{"compound": "beta-Sn3N4", "space_group": "P63/m", "system": "(0001) surface, 6.9 Å film", "method": "PBE+D3", "electron affinity χ [eV]": 5.6}
{"compound": "(112̄0) wurtzite AlAs surface", "system": "12.1 Å film", "method": "DFT (PBE)", "surface formation energy [J m-2]": 0.6}
{"compound": "ordered Cs₀.₅K₀.₅GeI₃", "space_group": "R3m", "method": "WC", "cell volume per atom [Å3/atom]": 40}
{"compound": "Mg2HgZn2Te5", "space_group": "R3m", "system": "(11-20) surface, 9.0 Å film", "method": "revPBE+D3(BJ)", "remark": "doubtful: it includes the strain energy of another functional's geometry", "surface formation energy [J m-2]": 0.4}